ωB97M-V//r2SCAN+rVV10 gives butanal adsorbed on amorphous SiO2 with 4.1 Si-CH3 per nm² (adsorbed as the whole molecule, 0.69 per square nanometre) (remark: not checked against measurements; one small patch, and a learned potential made the glass; at best metastable, as a reacted form is lower in r2SCAN+rVV10) a ΔE_ads (negative means binding) of -0.60 eV.